Computed values

compound; system; theory; remark; result
CHCCHCCCH* → CHCCCHCC* + H* on Ru(10-11); -; harmonic transition-state theory on r²SCAN+rVV10//rev-vdW-DF2; the same calculation in rev-vdW-DF2 missed its lab check on barriers; "base-10 logarithm of the forward reaction rate constant in s⁻¹ at 200 °C 6.6; base-10 logarithm of the forward reaction rate constant in s⁻¹ at 300 °C 7.8; base-10 logarithm of the forward reaction rate constant in s⁻¹ at 400 °C 8.7; log10 of the reverse rate constant in s⁻¹ at 300 °C, per site at unit coverages 5.2"
RhH(CO)3* → RhH(CO)2* + CO* on Rh(111); -; harmonic transition-state theory on RPBE//rev-vdW-DF2; -; "base-10 logarithm of the forward reaction rate constant in s⁻¹ at 200 °C 10.2; base-10 logarithm of the forward reaction rate constant in s⁻¹ at 300 °C 10.7; base-10 logarithm of the forward reaction rate constant in s⁻¹ at 400 °C 11.0; log10 of the reverse rate constant in s⁻¹ at 300 °C, per site at unit coverages 9.4"
the reaction Al(acac)(CH3)2* → Al(CH3)2* + acac* on Mo(321); acac: acetylacetonate; harmonic transition-state theory on RPBE//rev-vdW-DF2; the barrier may be far too high, as the path may not begin at the reactant's lowest pose; "base-10 logarithm of the forward reaction rate constant in s⁻¹ at 200 °C 4.2; base-10 logarithm of the forward reaction rate constant in s⁻¹ at 300 °C 5.8; base-10 logarithm of the forward reaction rate constant in s⁻¹ at 400 °C 7.0; log10 of the reverse rate constant in s⁻¹ at 300 °C, per site at unit coverages 4.7; log10 γ at 300 °C, γ = reaction probability per gas-surface collision -1.6"
reaction H2* + O* → OH* + H* on Ru/Si-terminated CsCl-type RuSi(110); -; harmonic transition-state theory on RPBE//rev-vdW-DF2; -; "lg(kf/s⁻¹) at 200 °C, site-normalised, unit coverages 5.3; lg(kf/s⁻¹) at 300 °C, site-normalised, unit coverages 6.6; lg(kf/s⁻¹) at 400 °C, site-normalised, unit coverages 7.5; log10 of the reverse rate constant in s⁻¹ at 300 °C, per site at unit coverages 3.0"
dissociation of adsorbed Si3H8 into adsorbed SiH3SiHSiH3 and H on O-covered, Si-terminated tetragonal MoSi2(112) (12.1 O nm⁻²); 1.24 nm² surface supercell; harmonic transition-state theory on r²SCAN+rVV10//rev-vdW-DF2; "the same calculation in rev-vdW-DF2 missed its lab check on clean surfaces' barriers; the surface itself rearranges; the layer has a lower arrangement that the search missed; may include a further rebuilding of the surface"; "base-10 logarithm of the forward reaction rate constant in s⁻¹ at 200 °C 0.6; base-10 logarithm of the forward reaction rate constant in s⁻¹ at 300 °C 2.7; base-10 logarithm of the forward reaction rate constant in s⁻¹ at 400 °C 4.2; log10 of the reverse rate constant in s⁻¹ at 300 °C, per site at unit coverages -0.9"
Ti(NH2)Br4(ads) → TiBr4(ads) + NH2(ads) on mixed-terminated (N/Ti) TiN(100); -; harmonic transition-state theory on rev-vdW-DF2; this method missed its lab check on barriers; "base-10 logarithm of the forward reaction rate constant in s⁻¹ at 200 °C 1.0; base-10 logarithm of the forward reaction rate constant in s⁻¹ at 300 °C 3.1; base-10 logarithm of the forward reaction rate constant in s⁻¹ at 400 °C 4.5; log10 of the reverse rate constant in s⁻¹ at 300 °C, per site at unit coverages 2.0"
H–N bond scission of NH* to H* + N* over the Co/Si termination of CoSi(100); -; harmonic transition-state theory on RPBE//rev-vdW-DF2; -; "base-10 logarithm of the forward reaction rate constant in s⁻¹ at 200 °C -1.1; base-10 logarithm of the forward reaction rate constant in s⁻¹ at 300 °C 1.4; base-10 logarithm of the forward reaction rate constant in s⁻¹ at 400 °C 3.2; log10 of the reverse rate constant in s⁻¹ at 300 °C, per site at unit coverages 6.2"
HN(CH3)2* → CH3NHCH2* + H* on Co(0001); -; harmonic transition-state theory on optB88-vdW//rev-vdW-DF2; the same calculation in rev-vdW-DF2 missed its lab check on barriers; "base-10 logarithm of the forward reaction rate constant in s⁻¹ at 200 °C 3.9; base-10 logarithm of the forward reaction rate constant in s⁻¹ at 300 °C 5.4; base-10 logarithm of the forward reaction rate constant in s⁻¹ at 400 °C 6.4; log10 of the reverse rate constant in s⁻¹ at 300 °C, per site at unit coverages 5.3; log10 γ at 300 °C, γ = reaction probability per gas-surface collision -2.2"